First-principles data

HSE06 predicts that Pd3PtP2Te6 (P-3m1) (remark: doubtful: it includes the strain energy of another functional's geometry) has a ΔH<sub>mix</sub> relative to Pd<sub>2</sub>PTe<sub>3</sub> (P-3m1) and Pt<sub>2</sub>PTe<sub>3</sub> (P-3m1) of 5.768 meV per atom. optB88-vdW predicts that PdPtPTe3 (C2/m) (remark: doubtful: it includes the strain energy of another functional's geometry) has a ΔH<sub>mix</sub> relative to Pd<sub>2</sub>PTe<sub>3</sub> (P-3m1) and Pt<sub>2</sub>PTe<sub>3</sub> (P-3m1) of 5.716 meV per atom.